DFT results

compound, symmetry, functional, reflectance (λ = 450 nm) [%], reflectance (λ = 550 nm) [%], reflectance (λ = 633 nm) [%], reflectance (λ = 650 nm) [%]
TiRh₅Zn₂, I4/mmm, r2SCAN, 68, 67, 66, 66
Rh6In2N, Fm-3m, r2SCAN, 44, 58, 62, 62
Zn₃Al, P4/mmm, r2SCAN, 81, 75, 86, 89
La₂Ni₂Pd₅In, P4/mbm, r2SCAN, 52, 53, 57, 57
Mg₆Rh₅Ir, Immm, r2SCAN, 50, 53, 60, 61
Zr₆Al₇, R3̄m, r2SCAN, 52, 58, 60, 60
Ca₂Pd₄Sn₃As, P4̄m2, r2SCAN, 36, 61, 69, 70
PtCu₂Au₆, C2/m, r2SCAN, 52, 58, 63, 65
Yb₇Ni₄InGe₁₂, P4/m, r2SCAN, 52, 51, 52, 52
Sc₃RuRh₂Al₃, P6̄2m, r2SCAN, 49, 53, 41, 41
Ba₂PtAu, Fm3̄m, r2SCAN, 46, 44, 32, 31
La₂Pt₉In, Cmmm, r2SCAN, 57, 63, 63, 63